We ran rev-vdW-DF2 on the CCCH₂CH₂CHCHCH₂CH₂ ring adsorbed on Ru(0001) and found that its shortest bond from adsorbate C to surface Ru is 2.02 Å, its shortest bond from adsorbate H to surface Ru is 1.90 Å, its longest C-C bond length within the adsorbate is 1.55 Å and its longest C-H bond length within the adsorbate is 1.17 Å.